DFT results

tin monoxide (SnO) (P63mc, no. 186) by rVV10 => formation energy -1.06 eV per atom [experiment: SnO (romarchite, P4/nmm): formation enthalpy = -285.8 kJ/mol, or -1.481 eV/atom]
LuSc4N5 (I4/m, no. 87) by PBEsol => formation energy -2.03 eV per atom
ordered MgS0.5Se0.5 (F-43m, no. 216) by PBE => formation energy -1.33 eV per atom
SnSi5 (P3m1) by LDA => formation energy 0.10 eV per atom
Cs3AuTe (P63/mmc, no. 194) by r2SCAN => formation energy -0.62 eV per atom
TiVO4 (Pc, no. 7) by PBEsol => formation energy -2.77 eV per atom
Si8C3Ge5 (Cm, no. 8) by AM05 (remark: doubtful: it includes the strain energy of another functional's geometry) => formation energy 0.29 eV per atom
Y5InN6 (C2/m, no. 12) by PET-MAD-S 1.6 (machine-learned potential) => formation energy -1.67 eV per atom
Ni4Bi3Sb (P-3m1), P-3m1 order with 50% unlike pairs by r2SCAN (remark: doubtful: it includes the strain energy of another functional's geometry) => formation energy -0.05 eV per atom
Eu2MnGa8 (P4/mmm, no. 123) by PBE+U => formation energy -0.26 eV per atom
germanium antimonide (GeSb) (P4/mmm, no. 123) by LDA => formation energy 0.20 eV per atom
TiPdTe4 (P2/m, no. 10) by rVV10 => formation energy -0.40 eV per atom
HfSi3C2Ge2 (P3m1, no. 156) by PET-OMat-S (machine-learned potential) (remark: doubtful: it includes the strain energy of another functional's geometry) => formation energy 0.12 eV per atom
WReSe3Te (P3m1, no. 156) by SCAN (remark: doubtful: it includes the strain energy of another functional's geometry) => formation energy -0.13 eV per atom
BaCaRu2O6 (I-42m, no. 121) by SCAN (remark: doubtful: it includes the strain energy of another functional's geometry) => formation energy -1.98 eV per atom
Mn3Ti2Si3 (Ima2, no. 46) by PBE => formation energy -0.52 eV per atom
PtNi3Al4 (R3) by PET-OMat-S (machine-learned potential) => formation energy -0.74 eV per atom
HgInGaTe4 (Aem2) by PBEsol => formation energy -0.26 eV per atom
BaMgHfZrO6 (Pmmm, no. 47) by PBE => formation energy -2.95 eV per atom
Al3Ta3N8 (Pm, no. 6) by r2SCAN => formation energy -1.19 eV per atom
BST50 (BaSrTi2O6) (P4mm, no. 99) by r2SCAN => formation energy -3.47 eV per atom
2H-silicon carbide, B4-type starting model by PBE+D3 (remark: doubtful: it includes the strain energy of another functional's geometry) => formation energy -0.37 eV per atom [experiment: SiC (phase not stated): formation enthalpy = -65.3 kJ/mol (298 K, marked uncertain)]
AgMnAsS3 (Cc, no. 9) by PBE (remark: not the ground state) => formation energy -0.26 eV per atom
LiIr (P-6m2) by PBEsol => formation energy -0.20 eV per atom
CdSiBi2 (P-4m2) by PBE => formation energy 0.29 eV per atom
PdCo (R-3m, no. 166) by LDA (remark: not the ground state; doubtful: it includes the strain energy of another functional's geometry) => formation energy 0.19 eV per atom
PbTiCSn (P3m1, no. 156) by PW91 => formation energy 0.49 eV per atom
BaPtZnGa (R3m) by r2SCAN (remark: doubtful: it includes the strain energy of another functional's geometry) => formation energy -0.67 eV per atom
W3MoSe4Te4 (Pmm2, no. 25) by rev-vdW-DF2 (remark: doubtful: it includes the strain energy of another functional's geometry) => formation energy -0.30 eV per atom
CsAgMgSe2 (P-4m2, no. 115) by LDA => formation energy -0.41 eV per atom
Sb2S2Te (I4/mmm, no. 139) by PBE+D3(BJ) => formation energy -0.09 eV per atom
Ga5PAsSb3 (R3m) by r2SCAN (remark: doubtful: it includes the strain energy of another functional's geometry) => formation energy -0.27 eV per atom